Within GGA-PBEsol, Ir$_4$FeRu$_4$ [No. 139] is found to have a mean atomic volume of 13.4 Å³ per atom.